Task: estimate the r2SCAN+rVV10 result for monoclinic PbSn<sub>9</sub>O<sub>20</sub> (P2/c, no. 13).
Answer: volume 11.9 Å³ per atom